- Lu2CI2 (R-3m): r2SCAN+D4 calculated ΔE (lowest direct gap − fundamental gap, free-standing 1L) 0.61 eV, monolayer ionization potential 5.09 eV, work function difference ΔΦ between the two faces of a free-standing layer 0.00 eV, calculated E_g(monolayer) − E_g(bulk) 0.04 eV, total magnetic moment per area of an isolated single layer 0 μB per nm²
- Yb3Ag11 (Amm2): r2SCAN elastic shear modulus 20.2 GPa, Young modulus 55 GPa
- PdIn2 (I4/mcm): r2SCAN+rVV10 volume 20 Å³ per atom
- K2IrSe6 (R-3): r2SCAN+rVV10, for the best-conducting or the mean polarisation interband onset energy (interband ε₂ = 1, best-conducting or average polarisation) 0.31 eV
- SrPdHg2 (Cmcm): r2SCAN net spin moment 0.0 μ_B/atom
- AcGaF6 (R-3m): r2SCAN+rVV10 density ρ 6.75 g cm⁻³, energy above the convex hull of competing phases -4 meV atom⁻¹, atomization energy per atom 5.31 eV atom⁻¹
- matlockite-type lead fluoride iodide: r2SCAN+rVV10 heat of formation -1.7 eV atom⁻¹
- LaBe2Ga2 (I4/mmm): r2SCAN room-temperature resistivity 18 μΩ cm
- NaAuS (Cmcm): HSE06, on the structure from r2SCAN+rVV10, of the electrons alone n (HSE06) 2.214, birefringence Δn calculated with HSE06 0.522
- Sr2C6P (P-3m1): r2SCAN+rVV10 smallest eigenvalue of the plasma frequency tensor 1.37 eV, α_sol (flat surface) 62 %, localised surface plasmon Q factor (−ε_1/ε_2) for 633 nm light 0.00, reflectivity at 633 nm 16 %, light transmittance τ_v of a layer of thickness 10 nm under daylight illumination 74 %, reflectance difference between polarizations at 633 nm 11 points
- Mg2ZnBN3 (Pmmm): r2SCAN+rVV10 with independent particles and HSE06's gap, at long wavelengths Δn(ω→0) in the IPA 0.248, static refractive index in the independent-particle approximation 2.00
- CeNiN (P42/mmc): r2SCAN density ρ 7.59 g cm⁻³, energy above the convex hull of competing phases 159 meV atom⁻¹, atomization energy per atom 5.45 eV atom⁻¹, DOS at the Fermi level 0.51 per eV per atom
- CsTeO3 (Fm-3m): r2SCAN density ρ 6.83 g cm⁻³, energy above the convex hull of competing phases 298 meV atom⁻¹, atomization energy per atom 3.42 eV atom⁻¹
- Li2PdIn (F-43m): PBEsol room-temperature resistivity 8 μΩ cm
- RaAc2Te3S3 (C2/m): r2SCAN+rVV10 density ρ 7.05 g cm⁻³, energy above the convex hull of competing phases 14 meV atom⁻¹, atomization energy per atom 4.79 eV atom⁻¹, DOS at the Fermi level 0.11 per eV per atom
- HfCuSn (P63mc): r2SCAN volume 18 Å³ per atom